Simulation summary

r2SCAN+rVV10 with HSE06 band edges run on cubic lithium sulfide (110) grown on cubic cadmium sulfide (110) finished: VBO (Li2S relative to CdS) = -0.490 eV, CBO (Li2S relative to CdS) = 1.72 eV
r2SCAN+rVV10 with HSE06 band edges run on Fm-3m NaBr(100) on I-42d ZnSnAs2(100) finished: VBO (NaBr relative to ZnSnAs2) = -3.03 eV, CBO (NaBr relative to ZnSnAs2) = 1.66 eV
r2SCAN+rVV10 with HSE06 band edges run on cubic lithium chloride (100) grown on tetragonal Mg2NF (001) finished: VBO (LiCl relative to Mg2NF) = -1.27 eV, CBO (LiCl relative to Mg2NF) = 2.95 eV
r2SCAN+rVV10 with HSE06 band edges run on rhombohedral gallium oxide (01-12) grown on rhombohedral magnesium titanate (01-12), lattice match 2 finished: VBO (Ga2O3 relative to MgTiO3) = 0.210 eV, CBO (Ga2O3 relative to MgTiO3) = -0.422 eV
r2SCAN+rVV10 with HSE06 band edges run on orthorhombic calcium titanate (100) grown on monoclinic indium niobate (110) finished: VBO (CaTiO3 relative to InNbO4) = 0.00477 eV, CBO (CaTiO3 relative to InNbO4) = -0.938 eV
r2SCAN+rVV10 with HSE06 band edges run on P63/mmc GaS(0001) on Immm LiC(112), fit 4 finished: VBO (GaS relative to LiC) = 0.641 eV, CBO (GaS relative to LiC) = -1.72 eV
r2SCAN+rVV10 with HSE06 band edges run on Fm-3m NaF(100) on Pnma CaSc2O4(001) finished: VBO (NaF relative to CaSc2O4) = -3.15 eV, CBO (NaF relative to CaSc2O4) = 0.492 eV
r2SCAN+rVV10 with HSE06 band edges run on monoclinic nickel tungstate (120) grown on triclinic HZO (001) [baddeleyite (001)] finished: VBO (NiWO4 relative to HfZrO4) = 0.603 eV, CBO (NiWO4 relative to HfZrO4) = -0.878 eV
r2SCAN+rVV10 with HSE06 band edges run on Fm-3m CaS(100) on Pnnm RuAs2(010), fit 2 finished: VBO (CaS relative to RuAs2) = -1.03 eV, CBO (CaS relative to RuAs2) = 1.37 eV
r2SCAN+rVV10 with HSE06 band edges run on cubic aluminum antimonide (110) grown on trigonal MgAl2C2 (10-11), lattice match 3 finished: VBO (AlSb relative to MgAl2C2) = -0.0117 eV, CBO (AlSb relative to MgAl2C2) = -0.984 eV
r2SCAN+rVV10 with HSE06 band edges run on silica (001) (P41212) grown on cubic bismuth silicon oxide (100), lattice match 2 finished: VBO (SiO2 relative to Bi12SiO20) = -2.12 eV, CBO (SiO2 relative to Bi12SiO20) = 2.07 eV
r2SCAN+rVV10 with HSE06 band edges run on cubic cadmium fluoride (110) grown on orthorhombic cadmium diphosphide (100) finished: VBO (CdF2 relative to CdP2) = -4.09 eV, CBO (CdF2 relative to CdP2) = -0.980 eV
r2SCAN+rVV10 with HSE06 band edges run on cubic rubidium calcium fluoride (100) grown on tetragonal lanthanum copper oxysulfide (001) finished: VBO (RbCaF3 relative to LaCuOS) = -4.67 eV, CBO (RbCaF3 relative to LaCuOS) = 1.19 eV
r2SCAN+rVV10 with HSE06 band edges run on P-3m1 TiS2(0001) on Fm-3m Rb2TeCl6(111) finished: VBO (TiS2 relative to Rb2TeCl6) = 0.342 eV, CBO (TiS2 relative to Rb2TeCl6) = -2.12 eV
r2SCAN+rVV10 with HSE06 band edges run on cubic calcium sulfide (100) grown on tetragonal Sr3Ti2O7 (001), lattice match 2 finished: VBO (CaS relative to Sr3Ti2O7) = 0.238 eV, CBO (CaS relative to Sr3Ti2O7) = 0.181 eV
r2SCAN+rVV10 with HSE06 band edges run on monoclinic gallium oxide (100) grown on rhombohedral copper gallium oxide (01-12) finished: VBO (Ga2O3 relative to CuGaO2) = -2.57 eV, CBO (Ga2O3 relative to CuGaO2) = -0.841 eV
r2SCAN+rVV10 with HSE06 band edges run on hexagonal aluminum nitride (11-20) grown on rhombohedral KDyS2 (10-14) (remark: 4f levels left out) finished: VBO (AlN relative to KDyS2) = -0.559 eV, CBO (AlN relative to KDyS2) = 1.92 eV
r2SCAN+rVV10 with HSE06 band edges run on cubic magnesium oxide (100) grown on hexagonal lanthanum fluoride selenide (10-10) finished: VBO (MgO relative to LaSeF) = -1.36 eV, CBO (MgO relative to LaSeF) = 2.89 eV
r2SCAN+rVV10 with HSE06 band edges run on Pnma YScO3(001) on Amm2 BaTiO3(010) finished: VBO (YScO3 relative to BaTiO3) = 0.517 eV, CBO (YScO3 relative to BaTiO3) = 3.30 eV
r2SCAN+rVV10 with HSE06 band edges run on Fm-3m Li2O(111) on Pnma SrZnO2(001) finished: VBO (Li2O relative to SrZnO2) = 0.0789 eV, CBO (Li2O relative to SrZnO2) = 2.89 eV
r2SCAN+rVV10 with HSE06 band edges run on I41/a CaMoO4(112) on P21/c LaVO4(001) finished: VBO (CaMoO4 relative to LaVO4) = 0.0555 eV, CBO (CaMoO4 relative to LaVO4) = -0.243 eV
r2SCAN+rVV10 with HSE06 band edges run on cubic sodium bromide (100) grown on rhombohedral NaInSe2 (10-14) finished: VBO (NaBr relative to NaInSe2) = -1.49 eV, CBO (NaBr relative to NaInSe2) = 2.07 eV
r2SCAN+rVV10 with HSE06 band edges run on cubic strontium sulfide (100) grown on rhombohedral IGZO (11-20) finished: VBO (SrS relative to InGaZnO4) = 0.838 eV, CBO (SrS relative to InGaZnO4) = 1.27 eV
r2SCAN+rVV10 with HSE06 band edges run on indium monoselenide (0001) (P63/mmc) grown on monoclinic strontium dialuminate (100) finished: VBO (InSe relative to SrAl4O7) = 0.857 eV, CBO (InSe relative to SrAl4O7) = -3.61 eV
r2SCAN+rVV10 with HSE06 band edges run on orthorhombic SrN6 (001) grown on orthorhombic zinc orthostannate (001) [spinel (100)] finished: VBO (SrN6 relative to Zn2SnO4) = 0.374 eV, CBO (SrN6 relative to Zn2SnO4) = 2.47 eV
r2SCAN+rVV10 with HSE06 band edges run on cubic lead sulfide (110) grown on rhombohedral germanium telluride (11-20) finished: VBO (PbS relative to GeTe) = -0.580 eV, CBO (PbS relative to GeTe) = -0.842 eV
r2SCAN+rVV10 with HSE06 band edges run on cubic strontium fluoride (111) grown on cubic beryllium telluride (111)B, lattice match 2 finished: VBO (SrF2 relative to BeTe) = -5.23 eV, CBO (SrF2 relative to BeTe) = 1.46 eV
r2SCAN+rVV10 with HSE06 band edges run on Fm-3m BaSe(100) on Fm-3m BaS(100) finished: VBO (BaSe relative to BaS) = 0.777 eV, CBO (BaSe relative to BaS) = 0.379 eV
r2SCAN+rVV10 with HSE06 band edges run on orthorhombic magnesium silicon nitride (010) grown on orthorhombic GeAsSe (001) finished: VBO (MgSiN2 relative to GeAsSe) = -0.176 eV, CBO (MgSiN2 relative to GeAsSe) = 3.13 eV
r2SCAN+rVV10 with HSE06 band edges run on P4mm BaTiO3(100) on Pnma SrSnO3(010) finished: VBO (BaTiO3 relative to SrSnO3) = 0.606 eV, CBO (BaTiO3 relative to SrSnO3) = 0.317 eV
r2SCAN+rVV10 with HSE06 band edges run on orthorhombic calcium titanate (100) grown on cubic lutetium oxide (110) finished: VBO (CaTiO3 relative to Lu2O3) = -1.24 eV, CBO (CaTiO3 relative to Lu2O3) = -3.03 eV
r2SCAN+rVV10 with HSE06 band edges run on cubic lithium fluoride (100) grown on cubic germanium (110), lattice match 2 finished: VBO (LiF relative to Ge) = -4.86 eV, CBO (LiF relative to Ge) = 6.32 eV